r2SCAN predicts that a Zn atom (neighbours O at 1.95, 2.01, 2.06, 2.09 and 2.13 Å; nearest metal Ga at 2.97 Å; 4.4 Å from the defect) at interstitial H (charge 0; as H on metal; nearest metals Zn at 1.7 Å, Ga at 2.1 Å, Zn at 2.8 Å, Ga at 3.2 Å and In at 3.4 Å) in amorphous InGaZnO4 generated with a cooling rate of 3 K/ps (remark: a learned potential made the glass; this form is never the stable one in HSE06) has a s-orbital spin population in the atom's PAW sphere of 0.000 electrons, a p contribution to the atom's net spin in its projector augmented-wave (PAW) sphere of 0.001 electrons and a net spin of d character in the atom's projector augmented-wave sphere of 0.008 electrons.